| formula | space group | case | method | remark | result |
|---|---|---|---|---|---|
| LiAlIr₄O₈ | F-43m, no. 216 | - | DFT-LDA | doubtful | hole effective mass (harmonic mean over directions) 3.235 m_e |
| yttrium monoaluminate (YAlO₃) | R-3c, no. 167 | - | HSE06 hybrid DFT | - | theoretical E_gap 6.8 eV |
| InGaAsSb | Pm, no. 6 | - | MS2 | - | V/N 28 Å³/atom |
| Cu₂AsCl | P3m1, no. 156 | - | DFT (PBE) | - | electronic density of states near the Fermi level (within about 0.2 eV) 0.298 states/eV per atom; Fermi velocity averaged over the Fermi surface 5.509 10⁵ m/s |
| VTaSe₄ | P-6m2, no. 187 | ferromagnetic | PBE+D3(BJ) | - | ΔHf -0.7 eV/atom |
| MgCu3O4 | P3m1 | - | MACE-MPA-0 (machine-learned potential) | - | bulk modulus B 126 GPa |
| Ba₃Fe₂TeO₉ | P6₃mc, no. 186 | - | PBE+U | - | highest spin moment of any atom 4.200 μB |
| W₂MoO₉ | Cmmm, no. 65 | -0.8% isotropic strain within the (001) plane | PET-OMAD-S (machine-learned potential) | - | V/N 15 Å³/atom |